First-principles data

Task: estimate the HSE06 on r2SCAN+rVV10 geometries result for polar o-ZrO2 with 18.8% of the cations replaced by Ce (fully relaxed, one Zr26Ce6O64 SQS, uniform switching through the tetragonal P4_2/nmc structure).
Answer: calculated Eg (at the transition state) 3.9 eV

Task: estimate the HSE06 on r2SCAN+rVV10 geometries result for t-Hf0.5Zr0.5O2:Mn (P42/nmc) with 9.38% Mn on the cation sublattice and 4.69% charge-compensating V_O on the O sublattice (zero pressure, one Zr15Hf14Mn3O61 SQS) (remark: not checked against measurements; the tetragonal cell is distorted, and is tetragonal only on average; an electronic state is unsure).
Answer: calculated Eg (counting any defect levels) 3.7 eV

Q: What does HSE06 on r2SCAN+rVV10 geometries give for wurtzite Al0.67Sc0.33N with Zn on 12.5% of the cation sites and compensating vacancies on 4.17% of the N sites (stress-free, one quasi-random Al26Sc16Zn6N46 cell, uniform polarization reversal through the layered hexagonal structure)?
A: The calculated Eg (at the transition state) is 1.5 eV.

Task: estimate the r2SCAN+rVV10 result for zincblende GaN with 16.7% B cation substitution (zero pressure, one Ga40B8N48 SQS) (remark: the same calculation in HSE06 missed its lab check).
Answer: calculated Eg (counting any defect levels) 2.7 eV

Q: What does HSE06 on r2SCAN+rVV10 geometries give for Pca2₁ ZrO2 with Y on 6.25% and Ta on 6.25% of the cation sites (uniform switching with polar-spacer interchange, (001) film, ε_biax = +2%, one quasirandom Zr28Y2Ta2O64 cell)?
A: The calculated Eg (at the transition state) is 5.4 eV.

Task: estimate the r2SCAN+rVV10 result for a rutile cell of 8 TiO2 formula units in which tellurium replaces 3 of the titanium atoms (C2, one SQS, σij = 0) (remark: not checked against measurements).
Answer: calculated Eg 2.0 eV

Task: estimate the LDA result for antipolar orthorhombic (Pbca) Hf0.5Zr0.5O2 with Gd on 6.25% of the cation sites and compensating vacancies on 1.56% of the O sites (clamped to the polar phase's (111) plane at -3% biaxial strain, in its own lowest orientation, one quasi-random Hf15Zr15Gd2O63 cell) (remark: not checked against measurements; 4f levels left out).
Answer: calculated Eg (counting any defect levels) 3.3 eV

Task: estimate the HSE06 on r2SCAN+rVV10 geometries result for wurtzite GaN with Y on 4.17% of the cation sites (stress-free, one quasi-random Ga46Y2N48 cell) (remark: this method missed its lab check).
Answer: calculated Eg (counting any defect levels) 3.3 eV

Q: What does HSE06 on r2SCAN+rVV10 geometries give for rutile TiO2 ((111) film clamped to the lattice of IrO2, space group C2/m) (remark: not checked against measurements; its symmetry isn't settled)?
A: The calculated Eg is 3.5 eV.

Q: What does PBEsol give for scandium- and fluorine-doped tetragonal Hf0.5Zr0.5O2 (space group P42/nmc) with Sc on 6.25% of the cation sites and F on 3.12% of the anion sites (zero pressure, one Hf15Zr15Sc2O62F2 SQS) (remark: not checked against measurements)?
A: The calculated Eg (counting any defect levels) is 4.2 eV.

Task: estimate the r2SCAN+rVV10 result for tetragonal (P42/nmc) ZrO2 with Ti on 12.5% of the cation sites (clamped to the polar phase's (111) plane at -2% biaxial strain, in its own lowest orientation, one quasi-random Zr28Ti4O64 cell) (remark: not checked against measurements; the tetragonal cell is distorted, and is tetragonal only on average).
Answer: calculated Eg (counting any defect levels) 3.5 eV

Q: What does HSE06 give for polar orthorhombic (Pca21) ZrO2 with La on 6.25% of the cation sites and F on 3.12% of the anion sites (zero pressure, one Zr30La2O62F2 SQS) (remark: not checked against measurements)?
A: The calculated Eg (counting any defect levels) is 5.6 eV.

Task: estimate the HSE06 on r2SCAN+rVV10 geometries result for O-deficient, Sc-doped monoclinic ZrO2 (P21/c), 6.25% of cation sites holding Sc and 1.56% of O sites empty for charge neutrality (lattice-matched to the polar phase's (001) plane under +2% biaxial strain, own minimum-energy orientation, cation disorder from a single Zr30Sc2O63 SQS) (remark: not checked against measurements).
Answer: calculated Eg (counting any defect levels) 4.9 eV

Q: What does HSE06 on r2SCAN+rVV10 geometries give for wurtzite-structure AlN containing 25 at.% zinc and 12.5 at.% vanadium relative to total cations (zero pressure, one Al30Zn12V6N48 SQS) (remark: this method missed its lab check)?
A: The calculated Eg (counting any defect levels) is 0.9 eV.

Task: estimate the HSE06 on r2SCAN+rVV10 geometries result for a 180° domain wall of (010) orientation in Hf0.5Zr0.5O2 in its polar orthorhombic Pca2_1 structure (with the tetragonal pattern kept and the polar layers shifted by half a cell, cations ordered in planes that alternate along c, at -3% biaxial strain across the polar axis) (remark: not checked against measurements).
Answer: calculated Eg (of a single domain, on the supercell's k-mesh) 5.6 eV, calculated Eg (with the walls, on the supercell's k-mesh) 5.5 eV, upward shift of the valence band top from its single-domain position 0.10 eV and ΔE_CBM (vs. single domain) 0.00 eV

Task: estimate the HSE06 on r2SCAN+rVV10 geometries result for AlN (wurtzite), Sc content 16.7% of cation sites ((0001) thin film under 0% biaxial strain, one quasirandom Al40Sc8N48 supercell) (remark: this method missed its lab check).
Answer: calculated Eg (counting any defect levels) 5.2 eV

Task: estimate the LDA result for monoclinic Hf0.75Zr0.25O2 (P21/c) (zero pressure, one Hf24Zr8O64 SQS).
Answer: calculated Eg 3.8 eV

Q: What does PBEsol give for cadmium-doped HfO2 in the polar Pca2_1 phase, Cd on 3.12% of cation sites with compensating V_O on 1.56% of O sites (zero pressure, one Hf31CdO63 SQS) (remark: not checked against measurements)?
A: The calculated Eg (counting any defect levels) is 3.2 eV.

Task: estimate the PBEsol result for wurtzite-structure AlN containing 16.7 at.% magnesium and 16.7 at.% silicon relative to total cations ((0001) thin film under 0% biaxial strain, one quasirandom Al32Mg8Si8N48 supercell) (remark: the same calculation in HSE06 missed its lab check).
Answer: calculated Eg (counting any defect levels) 2.8 eV

Q: What does HSE06 on r2SCAN+rVV10 geometries give for polar orthorhombic (Pca21) HfO2 with Y on 6.25% of the cation sites, compensating vacancies on 1.56% of the O sites and uncompensated vacancies on 3.12% of the O sites (stress-free, one quasi-random Hf30Y2O61 cell, uniform polarization reversal through the tetragonal structure) (remark: an electronic state is unsure)?
A: The calculated Eg (at the transition state) is 1.6 eV.

Q: What does HSE06 on r2SCAN+rVV10 geometries give for (Sc + Sb)-doped rutile TiO2 (8-f.u. cell, Ti sites substituted with 4 Sc and 4 Sb) (lowest arrangement found, stress-free, space group Cmmm) (remark: not checked against measurements)?
A: The calculated Eg is 3.5 eV.

Task: estimate the r2SCAN+rVV10 result for 3.12 cat.% Y + 3.12 cat.% Gd co-doped tetragonal Hf0.5Zr0.5O2 (P42/nmc) with compensating O vacancies on 1.56% of O sites (zero pressure, one Hf15Zr15YGdO63 SQS) (remark: not checked against measurements; 4f levels left out).
Answer: calculated Eg (counting any defect levels) 4.7 eV

Task: estimate the PBEsol result for monoclinic HfO2 (P21/c) with Sc on 6.25% of its metal sites, 1.56% of its O sites vacant as charge compensation and an extra 3.12% vacant without it (zero pressure, one Hf30Sc2O61 SQS) (remark: not checked against measurements).
Answer: calculated Eg (counting any defect levels) 0.8 eV

Task: estimate the HSE06 result for 6.25 cat.% Gd + 3.12 cat.% Ce co-doped tetragonal ZrO2 (P42/nmc) with compensating O vacancies on 1.56% of O sites (zero pressure, one Zr29Gd2CeO63 SQS) (remark: not checked against measurements; 4f levels left out).
Answer: calculated Eg (counting any defect levels) 4.2 eV

Q: What does HSE06 on r2SCAN+rVV10 geometries give for wurtzite GaN with Mg on 16.7% of the cation sites and Nb on 8.33% of the cation sites (stress-free, one quasi-random Ga36Mg8Nb4N48 cell, lowest unconstrained path found for polarization reversal in 48 formula units)?
A: The calculated Eg (at the transition state) is 2.4 eV.

Task: estimate the RPBE//rev-vdW-DF2 result for the vanadium bromide VBr2 [C2/m, monoclinic] (remark: open d shells are described poorly without a U; on a k-mesh that can miss the band edges).
Answer: calculated Eg 1.3 eV

Task: estimate the HSE06 on r2SCAN+rVV10 geometries result for a 4-layer stack of InSe in AbbA BccB CaaC BccB stacking (stacking sequence read from the bottom up, capital letters denote anions) (remark: not checked against measurements).
Answer: calculated Eg 1.5 eV

Task: estimate the HSE06 on r2SCAN+rVV10 geometries result for wurtzite GaN with In on 8.33% of the cation sites ((0001) film at +1% biaxial strain, one quasi-random Ga44In4N48 cell) (remark: this method missed its lab check).
Answer: calculated Eg (counting any defect levels) 2.8 eV

Task: estimate the HSE06 result for wurtzite-structure AlN containing 4.17 at.% calcium and 4.17 at.% titanium relative to total cations (zero pressure, one Al44Ca2Ti2N48 SQS) (remark: this method missed its lab check).
Answer: calculated Eg (counting any defect levels) 4.2 eV

Task: estimate the PBEsol result for non-polar orthorhombic (Pbcn) HfO2 with In on 18.8% of the cation sites and compensating vacancies on 4.69% of the O sites (stress-free, one quasi-random Hf26In6O61 cell) (remark: not checked against measurements).
Answer: calculated Eg (counting any defect levels) 2.9 eV

Task: estimate the HSE06 on r2SCAN+rVV10 geometries result for wurtzite-structure AlN containing 8.33 at.% zinc and 8.33 at.% titanium relative to total cations (σ = 0, Al40Zn4Ti4N48 SQS (one configuration), homogeneous P reversal, wurtzite → h-BN-like → inverted wurtzite).
Answer: calculated Eg (at the transition state) 2.5 eV

Q: What does HSE06 on r2SCAN+rVV10 geometries give for Pca2₁ ZrO2 with In on 3.12% and Ta on 3.12% of the cation sites (zero external stress, single Zr30InTaO64 SQS cell, concerted ferroelectric switching by O migration across the cation layers via Pbcm)?
A: The calculated Eg (at the transition state) is 5.3 eV.